First-principles data

formula  symmetry  case  theory  remark  calculated energy band gap [eV]
ClF₃  Cmc2₁  -  r2SCAN+rVV10  doubtful: it relaxed to a cell whose proportions differ from the given one's by over 8%  3.26
LiAlTe2  I-42d  -  PBEsol  -  2.25
InTeI  -  two-dimensional crystal, +3% uniaxial strain along the shortest lattice vector, other dimensions fixed  HSE06@PBE  -  2.63
PdRh₂Fe  P4mm  -  PBEsol  -  0.00